Simulation summary

NiZrF$_6$ in Fm$\bar{3}$m, no. 225 (under biaxial strain of +0.75% in the (001) plane) was studied in PBE0-1/3 (remark: without LO-TO splitting), where its maximum zone-center phonon frequency (no LO-TO splitting) equals 667 cm⁻¹.
α-GeTe in R3m (-2.4% biaxial strain in the (10-10) plane) was studied in DFT-PBEsol, where its min. optical phonon freq. at Γ (imag. as negative) equals 82.81 cm⁻¹, its lattice thermal conductivity at 300 K, averaged over x, y and z equals 4.725 W/m-K and its average lattice thermal conductivity of the isotopically pure crystal at 300 K equals 4.833 W/m-K. Measurements on unstrained GeTe (R3m) find a thermal conductivity of 2.04 W/(m K) (lattice part).